| formula | functional | γ_int [J/m²] |
|---|---|---|
| La2Ni3/O-terminated diamond(001) | r2SCAN meta-GGA | -4.80 |
| La2Ni3/diamond(111) | r2SCAN meta-GGA | 2.79 |
| Ag3Sn/Ge(110) | r2SCAN meta-GGA | 0.76 |
| Cr3Si on Si(001), with segregated W | r2SCAN meta-GGA | 1.65 |
| La on β-Ga2O3(100) | r2SCAN meta-GGA | -9.27 |
| Ni2Si/Ga2AsP(110) | r2SCAN meta-GGA | 1.42 |
| Re on AlP(110) | r2SCAN meta-GGA | 1.46 |
| Hf/c-BN(001) | r2SCAN meta-GGA | 1.26 |
| NbIr3/ZnS(110) | r2SCAN meta-GGA | 1.90 |
| LaCu2/GaN(0001) | r2SCAN meta-GGA | 0.39 |
| CuZn/3C-SiC(001) | r2SCAN meta-GGA | 1.66 |
| RhSb on AlGaN2(0001) | r2SCAN meta-GGA | 2.13 |